Computed values

crystal & system & method & remark & log10 of the prefactor of the reaction from the adsorbed state in s⁻¹ (250 °C) & log10 of the rate constant of the reaction from the adsorbed state in s⁻¹ (250 °C) \\
\hline
amorphous SiO$_{2}$ with 4.1 OH/nm² & reaction Ru(tmm)(CO)3 → Ru(tmm)(CO)2* + CO (Ru(tmm)(CO)3 = tricarbonyl(trimethylenemethane)ruthenium) at a full inhibitor layer of butyl(dimethylamino)dimethylsilane (bound by SiMe2(nBu)(NMe2) + H* → SiC6H15* + C2H7N; 2.1 per nm²), less one molecule per cell,, at a gas pressure of 10 Pa, in a 1.45 nm² simulation cell & transition-state theory on r2SCAN+rVV10 & not checked against measurements; one patch of a glass that a learned potential made; the slab has a lower form; with estimated vibrations & 11.9 & -5.2 \\